Simulation summary

Task: estimate the PBE result for LiErPtSn (space group P63mc).
Answer: mean atomic volume 19.4 A^3/atom

Task: estimate the DD-r2SCANH with spin-orbit coupling result for Th(SO4)2 (space group I-4m2).
Answer: Eg^dir − Eg (DD-r2SCANH) 0.25 eV

Task: estimate the r²SCAN result for Cr3CP (space group Cmcm) (no spin).
Answer: mean atomic volume 10.3 A^3/atom

Task: estimate the HSE06 result for NaAg3F4 (space group Pm-3m).
Answer: calculated lowest direct bandgap 3.07 eV